First-principles data

Crystal & System & Theory & Remark & Bond length d(Cu-H) [Å] & Shortest Cu–Cu bond length [Å] & Maximum Cu–Cu bond length [Å] & Bond length between surface Cu and adsorbate Si [Å] \\
\hline
bare Cu(100) surface & surface Cu atom (bonded to H and 8 Cu, and to Si of the adsorbate; 0.1 Å above the adsorbate-free surface's top heavy atom; one of 3 alike) beside reacted SiH3(NiPr2) (split into C6H16NSi (on Cu) and H (on Cu)), adsorption density 0.99 nm⁻² & r2SCAN+rVV10 & other products may be lower & 1.65 & 2.45 & 2.72 & 2.39 \\